Simulation summary

ωB97M-V/SMD//B3LYP-D4 predicts that the aqueous cleavage of the Zn-O bond of Zn(OH)(H2O)2-OZn(OH)(H2O)2 (a cluster model of an oxide of In, Ga, Zn or Sn, such as IGZO or ITO) by two HF (3 additional explicit water molecules, 1 M preassociated etchant, incoming ligand binds to the metal first) (remark: this method missed its lab check; includes the metal's uptake of water; the metal may hold too few waters; forms with a further bridge, which can be much lower, were left out) has an electronic energy of the post-reaction complex with respect to the separated reactants of -144.0 kJ/mol.
ωB97M-V/SMD//B3LYP-D4 predicts that aqueous-phase acidic hydrolysis of the silicon–nitrogen bond by H3O⁺ in silicon nitride modeled as the Si(NH2)3-N(SiH3)2 cluster (3 additional explicit water molecules, 1 M etchant, associative mechanism) (remark: this method missed its lab check) has an electronic energy of the post-reaction complex with respect to the separated reactants of -186.2 kJ/mol.